Computed values

With r2SCAN ΔSCF on r2SCAN+rVV10 geometries, we obtain for an Ir atom (bonded to H and 9 C) of intact adsorbed (1,3-cyclohexadiene)(methylcyclopentadienyl)iridium on Ir(111)-(2×2)-O (θ = 1/4, fcc sites) (areal coverage of 0.98 per square nanometer) (remark: not checked against measurements; less sure for a transition metal in a compound) a core-level Ir 4f7/2 binding-energy shift (relative to Ir bonded to 9 C in gaseous Ir(MeCp)(chd), after adding the adsorbate-free surface's work function) of 0.95 eV, an initial-state part of the Ir 4f7/2 shift (relative to Ir bonded to 9 C in gaseous Ir(MeCp)(chd), after adding the adsorbate-free surface's work function) of 2.61 eV and a final-state (screening) part of the Ir 4f7/2 shift (relative to Ir bonded to 9 C in gaseous Ir(MeCp)(chd), after adding the adsorbate-free surface's work function) of -1.66 eV.
Calculations on an Ir atom (in C10H14IrO4; bonded to 4 O, and to 2 N of the surface) of the adsorbed product of the step N-H* + Ir(acac)3 → N-Ir(acac)2* + Hacac on β-Si3N4(0001) slab terminated by 6.0 NH2 and 6.0 NH per square nanometer of surface (areal coverage of 0.67 per square nanometer) with HSE06 ΔSCF on r2SCAN+rVV10 geometries (remark: not checked against measurements; the product may have lower forms; less sure for a transition metal in a compound) yield a core-level Ir 4f7/2 binding-energy shift (relative to Ir bonded to 6 O in gaseous Ir(acac)3) of -1.03 eV.